Computed values

* a Ga vacancy with added H near the interface of amorphous Al2O3 on amorphous InGa3Zn2O8, 2.2 Å into the amorphous InGa3Zn2O8 from interface 1: TASK (remark: one site in one model; shallow levels aren't counted; the defect moves or rebonds away from this site) stable charge with the Fermi level at the VBM of amorphous InGa3Zn2O8 2 e, stable charge with the Fermi level at the CBM of amorphous InGa3Zn2O8 -2 e